Computed values

Crystal  Space group  Case  Method  Remark  Result
Al1 H6 Li1 Tl2  Fm-3m  -  HSE06 hybrid DFT  -  theoretical band gap 1.8 eV
Au4 Pd5  C2/m  -  PET-OMAD-S (machine-learned potential)  -  volume 16 Å³/atom
Hg7Cu  Cmmm  -  r2SCAN-L  -  theoretical band gap 0.0 eV
Eu2 Hg1 Se1 Te2  I4/mmm  -  GGA-PBEsol  without LO-TO splitting  highest phonon wavenumber at q = 0 (without LO–TO splitting) 170 1/cm
Au2 In4 Pb1  I4mm  -  PET-OMAD-S (machine-learned potential)  -  heat of formation -0.1 eV atom⁻¹
C8H7BrSe2  P-1  -  rVV10  -  reciprocal of the direction-averaged inverse hole effective mass 1.680 m₀; G_Hill 5.25 GPa; polycrystalline Young's modulus (Hill) 13.84 GPa; VRH Poisson's ratio 0.319
Ag2 Al2 Ni1 Rh1  P4mm  at a pressure of 5 GPa  DFT-LDA  -  DOS within ~0.4 eV of EF 0.610 states/eV per atom
Pt2 Se7 Te1 V2  P3m1  ferromagnetic  DFT-LDA  doubtful: it includes the strain energy of another functional's geometry  heat of formation -0.4 eV atom⁻¹
Cu2 In1 O4 Sc1  R-3m  -  GGA-PBEsol  -  G_Hill 41.94 GPa; polycrystalline Young's modulus (Hill) 114.5 GPa; elastic constant C11 196.8 GPa; elastic constant C12 75.45 GPa; elastic constant C13 109.6 GPa
ScPt2Zn  Fm-3m  -  r2SCAN meta-GGA  -  volume 16 Å³/atom
Am1 F2 O2 Rb1  R-3m  +1.5% (11-20) biaxial strain  GGA-PBEsol  -  cell parameter along the c axis 20.08 Å; calculated density 6.362 g/cc; average nearest-neighbour interatomic distance 2.208 Å; distance from rubidium to the closest atom in its first coordination shell 2.873 Å; first-shell Rb bond distance (max.) 3.104 Å; ε⊥ (normal to the (11-20) plane) -1.219 %
C20H16Br4InS8Se8  P-1  -  r2SCAN+D3(BJ)  -  theoretical band gap 0.0 eV
Hf3 P4 Ti1  P2/c  -  BEEF-vdW  -  DOS within ~0.4 eV of EF 0.515 states/eV per atom
Ag2 S2 Si1 Te2 Zn1  C2  -  HSE12s  -  theoretical direct band gap 1.722 eV; median energy of optical excitations 5.577 eV
Al4 As1 Ga2 N5  P3m1  -  M06-SX  -  theoretical band gap 0.0 eV
Nb1 Se6 Te2 W3  P-6m2  ε_[1-100] = -0.8%, uniaxial  r2SCAN+D3(BJ)  -  volume 22 Å³/atom
Al3 N7 Y4  R3m  -  PET-OMAD-S (machine-learned potential)  -  incompressibility 184 GPa
Co2RuPd  P21/m  -  PET-OMat-S (machine-learned potential)  -  lowest zone-center optical phonon frequency (negative if imaginary) 72.46 1/cm
Rb2 S4 Sn2 Sr1  C2/m  -  GGA-PBEsol  doubtful  reciprocal of the direction-averaged inverse hole effective mass 0.507 m₀
Al1 Mn1 Sn1  P4/nmm  up-down-up-down spin configuration  DFT-LDA  -  theoretical band gap 0.0 eV
Al1 Ge1 P1  P3m1  -  PET-OMat-S (machine-learned potential)  without LO-TO splitting  highest phonon wavenumber at q = 0 (without LO–TO splitting) 425 1/cm
Al2 Cd1 Mn1  I4/mmm  using the MnGaAl2 cell parameters  HSE06 hybrid DFT  -  DOS within ~0.2 eV of EF 0.443 states/eV per atom; spin polarisation of the electronic states near the Fermi level -30.20 %; maximum local spin moment 4.025 Bohr magnetons
Ag1 Cu2 Ti1  Pmm2  using the CoAgCu2 cell parameters  r2SCAN+rVV10  doubtful  DOS within ~0.2 eV of EF 0.370 states/eV per atom
Pb1 S1 Sr1 Te1  R3m  -  GGA-PBEsol  -  lowest zone-center optical phonon frequency (negative if imaginary) 58.26 1/cm; average high-frequency dielectric constant 9.133; directionally averaged long-wavelength refractive index 3.022
FeIr3  Pm-3m  -  WC  -  magnetic moment per atom 0.8 μ_B/atom
C2 Hf2 Ti1 W3  P3m1  -  r2SCAN meta-GGA  -  a-axis length 3.050 Å; cell parameter along the c axis 14.79 Å; calculated density 13.67 g/cc; average nearest-neighbour interatomic distance 2.357 Å; distance from tungsten to the closest atom in its first coordination shell 2.126 Å; first-shell W bond distance (max.) 2.138 Å
Mg4GaSn5  P4/mmm  -  PET-OMAD-S (machine-learned potential)  -  volume 23 Å³/atom
Al1 Er1 Si2  P-3m1  -  PET-OMat-S (machine-learned potential)  -  heat of formation -0.4 eV atom⁻¹
Cd3Hg2SSe4  R3m  +1% uniaxial strain along [0001]  r2SCAN meta-GGA  -  volume 29 Å³/atom
Ge2Ga2S5  P-3m1  -3.6% biaxial strain in the (0001) plane, other dimensions held  N12-SX  -  theoretical band gap 0.0 eV
Ni1 Pd2 Ta1  I4/mmm  -  PET-OMat-S (machine-learned potential)  -  volume 15 Å³/atom
Ba1 Co1 O8 Se2  R-3  parallel spins  optPBE-vdW  -  magnetic moment per atom 0.2 μ_B/atom